DFT results

Task: estimate the r2SCAN meta-GGA result for Ni3O4 (space group Fd-3m) (biaxial ε∥ = +3%, (001) plane).
Answer: density of states within about 0.4 eV of the Fermi energy 0.645 states/eV per atom, energy difference ΔE with respect to the unstrained lattice 10.32 meV/atom and ⟨σ∥⟩ (tension positive) 5.341 GPa

Q: What does DFT (PBEsol) give for VNb2Ta3N6 (space group P-6)?
A: The density of states within about 0.4 eV of the Fermi energy is 0.163 states/eV per atom.

Task: estimate the PBE+D3(BJ) result for Mo3ReS8 (space group Imm2) (-1.5% uniaxial strain along [100]).
Answer: density of states within about 0.4 eV of the Fermi energy 0.228 states/eV per atom, energy difference ΔE with respect to the unstrained lattice 2.293 meV/atom and uniaxial stress (tension positive) -2.923 GPa

Task: estimate the PW91 result for TaHfN2 (space group Amm2) (uniaxial strain ∥ [001]: +3%, transverse dimensions constant).
Answer: density of states within about 0.4 eV of the Fermi energy 0.320 states/eV per atom